Formula & Space group & Case & Method & Remark & Result \\
\hline
W & Im-3m & randomly placed Mo atoms on W sites, 6.0 per 100 lattice sites & DFT (PBEsol) & - & shortest distance from Mo to the nearest Mo 2.72 Å; shortest distance from Mo to the nearest W 2.71 Å; shortest distance from W to the nearest W 2.71 Å \\
amorphous-phase Ru$_{36}$Mo$_{24}$N$_{40}$ & - & formed by rapid cooling of the melt & DFT (PBEsol) & some light atoms bonded to each other; not fully relaxed; a learned potential made the glass & shortest distance from Mo to the nearest Mo 2.52 Å; shortest distance from Mo to the nearest Ru 2.45 Å; shortest distance from Mo to the nearest N 1.86 Å; shortest distance from Ru to the nearest Ru 2.43 Å; shortest distance from Ru to the nearest N 1.86 Å; shortest distance from N to the nearest N 1.29 Å \\